Formula  Method  Shortest bond from adsorbate C to surface Ir [Å]  Longest C-C bond length within the adsorbate [Å]
cyclo[C(C)CHCHCHCH] adsorbed on Ir(111)  rev-vdW-DF2  2.00  1.50